non-crystalline In-Ga oxide of metal composition In:Ga = 3:1, In atom (neighbours O at 2.10, 2.10, 2.22, 2.34 and 2.43 Å; H at 1.82 Å; nearest metal In at 3.23 Å; 1.82 Å from the defect) at interstitial H (charge -1; as H on metal; nearest metals In at 1.8 Å, In at 1.9 Å, Ga at 2.8 Å, In at 3.1 Å and In at 3.4 Å) by r²SCAN ΔSCF (remark: not checked against measurements; a learned potential made the glass; usually not the lowest form at this charge; without the cell's charged background, about 0.2 eV higher per unit of positive charge) → core-level In 3d binding-energy shift (relative to its element's mean in the defect-free film) -0.10 eV
amorphous In-Zn oxide (In:Zn = 5:1), In atom (with a share of the trapped electrons; neighbours O at 2.16, 2.20, 2.21 and 2.22 Å; nearest metal In at 2.88 Å; 1.73 Å from the defect) at an O vacancy (charge 0; the missing O was bonded to 3 In; nearest metals In at 1.6 Å, In at 1.7 Å, In at 2.0 Å and In at 3.8 Å) by r²SCAN ΔSCF (remark: not checked against measurements; a learned potential made the glass) → core-level In 3d binding-energy shift (relative to its element's mean in the defect-free film) 0.39 eV